HgF2·H2O (P21/c, monoclinic), (100) slab
functional: r²SCAN+rVV10
IE (semilocal DFT): 8.23 eV
semilocal electron affinity χ = E_vac − E_C: 6.51 eV

Li2FeO4 (Fd-3m), (111) surface
functional: r²SCAN+rVV10
remark: a learned potential puts a cut that couldn't be used 0.43 J/m² lower
IE (semilocal DFT): 4.72 eV
semilocal electron affinity χ = E_vac − E_C: 3.65 eV

MgSnO3 (R3c), (11-20) surface, against: InP
functional: r2SCAN
IE (semilocal DFT): 8.30 eV
semilocal electron affinity χ = E_vac − E_C: 5.12 eV

Cs2Cu2TiSnO6 (P2/c, monoclinic), (010) slab
functional: r²SCAN+rVV10
IE (semilocal DFT): 2.29 eV
semilocal electron affinity χ = E_vac − E_C: 0.83 eV